First-principles data

Compound, Space group, Theory, Shear modulus G [GPa], Young's modulus (Y) [GPa]
F6 Mg2 Pb1, "P4/mmm, No. 123", r²SCAN, 30, 80
O4 Sn1 W1, "Pnna, No. 52", r²SCAN, 44, 111